At the PBEsol level, HfO2: the (−111) surface of monoclinic HfO2 with 3 F, 1 O and 2 H added, structure f59f0e shows an energy from the start of -1.02 eV.